Calculated properties

Crystal  Case  Functional  Remark  Result
polar orthorhombic (Pca21) ZrO2 with Ge on 6.25% of the cation sites  (111) film at +2% biaxial strain, one quasi-random Zr30Ge2O64 cell, uniform polarization reversal through the tetragonal structure  r2SCAN+rVV10  not checked against measurements; the polar phase is strongly distorted; the tetragonal structure is distorted  energy difference between the reversed and initial states at fixed dopant positions 18.4 meV per formula unit; half the switched polarization along c 35.3 μC/cm²; out-of-plane spontaneous polarisation 20.1 μC/cm²
polar Pca2₁ phase of ZrO2 with 6.25 cat.% Sc and compensating vacancies on 1.56% of O sites  Zr30Sc2O63 SQS (one configuration), (111) film strained biaxially by -1%, collective polarization reversal, o-t-o path  r2SCAN+rVV10  not checked against measurements  energy difference between the reversed and initial states at fixed dopant positions 2.8 meV per formula unit; half the switched polarization along c 51.4 μC/cm²; out-of-plane spontaneous polarisation 30.2 μC/cm²
polar orthorhombic (Pca21) ZrO2 with Al on 3.12% of the cation sites and Ta on 3.12% of the cation sites  stress-free, one quasi-random Zr30AlTaO64 cell, uniform polarization reversal with the polar and spacer layers swapping roles  r²SCAN  not checked against measurements  energy difference between the reversed and initial states at fixed dopant positions -2.2 meV per formula unit; half the switched polarization along c 48.1 μC/cm²
polar orthorhombic (Pca21) Hf0.5Zr0.5O2 with Gd on 6.25% of the cation sites and compensating vacancies on 1.56% of the O sites  (111) film at +2% biaxial strain, one quasi-random Hf15Zr15Gd2O63 cell, uniform polarization reversal with the polar and spacer layers swapping roles  r2SCAN+rVV10  not checked against measurements  energy difference between the reversed and initial states at fixed dopant positions 11.5 meV per formula unit; half the switched polarization along c 42.3 μC/cm²; out-of-plane spontaneous polarisation 24.0 μC/cm²